formula & symmetry & functional & result \\
\hline
trigonal BaCaGa$_{4}$O$_{8}$ & P$\bar{3}$1m, No. 162 & r²SCAN & Ca NQCC (absolute value) 2.22 MHz; maximum calcium nuclear quadrupole resonance (NQR) frequency 0.475 MHz; principal component of the electric field gradient at the gallium site 1.58 ×10²¹ V/m²; EFG asymmetry parameter η at the Ga site 0.00; Ga NQCC (absolute value) 6.53 MHz; maximum gallium nuclear quadrupole resonance (NQR) frequency 3.26 MHz \\
tetragonal Zr$_{2}$TiCu & P4/mmm, No. 123 & r²SCAN & Ti NQCC (absolute value) 3.07 MHz; maximum titanium nuclear quadrupole resonance (NQR) frequency 0.659 MHz; principal component of the electric field gradient at the copper site -2.56 ×10²¹ V/m²; EFG asymmetry parameter η at the Cu site 0.00; Cu NQCC (absolute value) 13.6 MHz; maximum copper nuclear quadrupole resonance (NQR) frequency 6.81 MHz \\
tetragonal Mg$_{2}$InBi & P4/mmm, No. 123 & r2SCAN+rVV10 & In NQCC (absolute value) 136 MHz; maximum indium nuclear quadrupole resonance (NQR) frequency 22.6 MHz; principal component of the electric field gradient at the bismuth site -30.5 ×10²¹ V/m²; EFG asymmetry parameter η at the Bi site 0.00; Bi NQCC (absolute value) 311 MHz; maximum bismuth nuclear quadrupole resonance (NQR) frequency 51.8 MHz \\
Pd3Pt3Zn & P63/m & r²SCAN & Zn NQCC (absolute value) 6.59 MHz; maximum zinc nuclear quadrupole resonance (NQR) frequency 1.98 MHz \\
Ag3In2SbSe6 & P-3m1 & r²SCAN & Sb NQCC (absolute value) 43.3 MHz; maximum antimony nuclear quadrupole resonance (NQR) frequency 13.0 MHz \\
monoclinic RbNbCl$_{6}$ & C2/c, No. 15 & r2SCAN+rVV10 & Nb NQCC (absolute value) 2.04 MHz; maximum niobium nuclear quadrupole resonance (NQR) frequency 0.339 MHz \\
tetragonal BaCoAm$_{2}$S$_{5}$ & I4/mcm, No. 140 & r²SCAN & Co NQCC (absolute value) 85.0 MHz; maximum cobalt nuclear quadrupole resonance (NQR) frequency 18.2 MHz \\
tetragonal Mn$_{2}$CoInC & P4/mmm, No. 123 & r²SCAN & Co NQCC (absolute value) 88.8 MHz; maximum cobalt nuclear quadrupole resonance (NQR) frequency 19.0 MHz; principal component of the electric field gradient at the indium site -1.75 ×10²¹ V/m²; EFG asymmetry parameter η at the In site 0.00; In NQCC (absolute value) 32.6 MHz; maximum indium nuclear quadrupole resonance (NQR) frequency 5.43 MHz \\
monoclinic Ca$_{2}$CuRuO$_{6}$ & C2, No. 5 & r2SCAN+U & Cu NQCC (absolute value) 32.3 MHz; maximum copper nuclear quadrupole resonance (NQR) frequency 16.2 MHz; principal component of the electric field gradient at the ruthenium site 2.81 ×10²¹ V/m²; EFG asymmetry parameter η at the Ru site 0.07; Ru NQCC (absolute value) 31.3 MHz; maximum ruthenium nuclear quadrupole resonance (NQR) frequency 9.37 MHz \\
orthorhombic CaMgGa$_{4}$ & Immm, No. 71 & r²SCAN & Mg NQCC (absolute value) 5.06 MHz; maximum magnesium nuclear quadrupole resonance (NQR) frequency 1.36 MHz; principal component of the electric field gradient at the gallium site 3.18 ×10²¹ V/m²; EFG asymmetry parameter η at the Ga site 0.15; Ga NQCC (absolute value) 13.2 MHz; maximum gallium nuclear quadrupole resonance (NQR) frequency 6.60 MHz \\
tetragonal BaPdGa$_{2}$Ge & I4mm, No. 107 & r²SCAN & Pd NQCC (absolute value) 52.4 MHz; maximum palladium nuclear quadrupole resonance (NQR) frequency 15.7 MHz; principal component of the electric field gradient at the gallium site 6.22 ×10²¹ V/m²; EFG asymmetry parameter η at the Ga site 0.33; Ga NQCC (absolute value) 25.7 MHz; maximum gallium nuclear quadrupole resonance (NQR) frequency 13.1 MHz \\
tetragonal SrRuIrSn$_{2}$ & P4/nmm, No. 129 & r²SCAN & Ru NQCC (absolute value) 75.9 MHz; maximum ruthenium nuclear quadrupole resonance (NQR) frequency 22.8 MHz \\